Compound & Space group & Case & Theory & Remark & Result \\
\hline
NiCuAl & P3m1 & neutral Al-on-Ni antisite defect, 27-atom cell & RPBE & - & density of states within about 0.4 eV of the Fermi energy 0.540 states/eV per atom \\
CoSn2 & I4/mcm & Bi atom occupying a Sn lattice site, 1 in 16 & r²SCAN & - & density of states within about 0.4 eV of the Fermi energy 0.513 states/eV per atom \\
PbGe7 & Pmm2 & Sb atom occupying a Ge lattice site (site 4 of 5), 1 in 28 & LDA & - & density of states within about 0.4 eV of the Fermi energy 0.141 states/eV per atom \\
NbRuAl2 & I-4m2 & - & r²SCAN & - & density of states within about 0.4 eV of the Fermi energy 0.473 states/eV per atom \\
VNbO4 & Imm2 & F atom occupying an O lattice site (next to 1 Nb and 2 V), 25% F & vdW-DF-cx & doubtful: the average over energy may be far from the value at the Fermi level itself, and can even change the other way & density of states within about 0.4 eV of the Fermi energy 0.280 states/eV per atom; spin polarisation in the vicinity of the Fermi level 31.36 % \\
WN & P63mc & (10-10)-oriented surface, 5.0 Å film & r²SCAN & doubtful & density of states within about 0.4 eV of the Fermi energy 0.708 states/eV per atom \\
Sn2CGe & Cm & Al atom occupying a Sn lattice site (next to 1 C), 1 in 18 & GGA-PBE & - & density of states within about 0.4 eV of the Fermi energy 0.121 states/eV per atom \\
ordered Hf0.25Zr0.75C & Pm-3m & - & r²SCAN & - & density of states within about 0.4 eV of the Fermi energy 0.131 states/eV per atom \\
CoNiSn4 & P4/mmm & - & GGA-PBE & - & density of states within about 0.4 eV of the Fermi energy 0.505 states/eV per atom \\
HfZrTi4N6 & C2/m & neutral N vacancy (next to 1 Hf, 3 Ti and 2 Zr), 24-atom cell & GGA-PBEsol & - & density of states within about 0.4 eV of the Fermi energy 0.385 states/eV per atom \\
ordered W0.5Mo0.5Te2 & Pm & neutral W vacancy (site 1 of 2), 24-atom cell & vdW-DF-C09 & - & density of states within about 0.4 eV of the Fermi energy 0.501 states/eV per atom \\
Cr3Ga & Pm-3n & - & GGA-PBE & - & density of states within about 0.4 eV of the Fermi energy 0.654 states/eV per atom \\
ThGa2 & P6/mmm & Si atom occupying a Ga lattice site, under -0.75% of biaxial strain in the (0001) plane, 1 in 16 & GGA-PBEsol & doubtful & density of states within about 0.4 eV of the Fermi energy 0.493 states/eV per atom \\
PdAu2Cu3Sn6 & R3 & - & WC & - & density of states within about 0.4 eV of the Fermi energy 0.342 states/eV per atom \\
Sc4Ir7Si6 & Im-3m & - & r²SCAN & - & density of states within about 0.4 eV of the Fermi energy 0.404 states/eV per atom \\
Pt5ZnP & P4/mmm & C atom occupying a P lattice site, 1 in 4 & GGA-PBE & doubtful & density of states within about 0.4 eV of the Fermi energy 0.477 states/eV per atom \\
ZrN & P63/mmc & P atom occupying a N lattice site, 12.5% P & GGA-PBE & - & density of states within about 0.4 eV of the Fermi energy 0.288 states/eV per atom \\
Mn9Ag2IrN3 & P-3m1 & - & LDA & - & density of states within about 0.4 eV of the Fermi energy 0.991 states/eV per atom; spin polarisation in the vicinity of the Fermi level 14.94 %; largest local spin magnetic moment μ_spin 2.977 μB \\
TaWS2Se2 & P-6m2 & - & GGA-PBE & doubtful: the average over energy may be far from the value at the Fermi level itself, and can even change the other way & density of states within about 0.4 eV of the Fermi energy 0.354 states/eV per atom \\
YB6 & Pm-3m & La atom occupying an Y lattice site, 1 in 8 & r²SCAN & - & density of states within about 0.4 eV of the Fermi energy 0.120 states/eV per atom \\
Mg14SnSb & Amm2 & neutral Sb-on-Mg antisite defect (site 5 of 7), 32-atom cell & GGA-PBEsol & doubtful & density of states within about 0.4 eV of the Fermi energy 0.394 states/eV per atom \\
Rh2Bi & Fm-3m & Pb atom occupying a Bi lattice site, 1 in 8 & GGA-PBEsol & - & density of states within about 0.4 eV of the Fermi energy 0.576 states/eV per atom \\
face-centered cubic Pt & - & substitutional Cu dopant, 1 in 27 & GGA-PBE & - & density of states within about 0.4 eV of the Fermi energy 1.465 states/eV per atom \\
TiV3O8 & P2/m & P atom occupying an O lattice site (site 3 of 4), 12.5% P & vdW-DF2 & - & density of states within about 0.4 eV of the Fermi energy 0.393 states/eV per atom; spin polarisation in the vicinity of the Fermi level 80.83 %; net magnetic moment of the simulation cell (spin only) 4.038 μB; largest local spin magnetic moment μ_spin 1.559 μB \\
AgTa2Sb3 & P-4m2 & - & GGA-PBE & - & density of states within about 0.4 eV of the Fermi energy 0.488 states/eV per atom \\
TiPO4 & Cmcm & Ge atom occupying a P lattice site, 16.7% Ge & GGA-PBEsol & - & density of states within about 0.4 eV of the Fermi energy 0.224 states/eV per atom \\
NbWSe4 & P-6m2 & neutral Nb vacancy, 24-atom cell & rVV10 & - & density of states within about 0.4 eV of the Fermi energy 0.295 states/eV per atom \\
IrO2 & P42/mnm & F atom occupying an O lattice site, 1 in 16 & rev-vdW-DF2 & - & density of states within about 0.4 eV of the Fermi energy 0.459 states/eV per atom \\
rutile-type RuO2 & - & neutral Ru vacancy, 24-atom cell & GGA-PBEsol & - & density of states within about 0.4 eV of the Fermi energy 0.538 states/eV per atom \\
hcp Cu & P63/mmc & neutral H interstitial, 36-atom cell & GGA-PBEsol & - & density of states within about 0.4 eV of the Fermi energy 0.304 states/eV per atom \\
HfMoAs2 & Imm2 & neutral Mo-on-As antisite (next to 2 Hf and 4 Mo), 36-atom cell & r²SCAN & - & density of states within about 0.4 eV of the Fermi energy 0.292 states/eV per atom \\
SrAlSn & P63/mmc & - & r²SCAN & - & density of states within about 0.4 eV of the Fermi energy 0.209 states/eV per atom \\